Q: What does ωB97M-V/SMD//B3LYP-D4 with no outer waters give for [Mn(HO2)(OH)(H2O)4] in aqueous solution (octahedral, sextet, ligand bound by 1 O, protonated at O; ligand, in any protonation state: peroxide)?
A: The ligand O–Mn Wiberg bond order is 0.23, the Wiberg bond index (WBI) between Mn and the hydroxo ligand is 0.32, the smallest Mn–O(water) Wiberg bond index (WBI) is 0.11 and the largest Wiberg index between manganese and any aqua ligand is 0.12.